Calculated properties

| Formula | System | Functional | Remark | Segregation energy from the same defect in bulk CoSi2 (negative if bound) [eV] |
|---|---|---|---|---|
| diffusion of the interstitial O along the coincidence interface of Si-terminated CoSi2(111) with Ta-terminated WC-type TaN(0001) | matched at 7:12 surface cells, rotated by 10.9°, TaN strained by -2.2% and -2.2% | r2SCAN meta-GGA | this method missed its lab check; an idealized interface | -1.56 |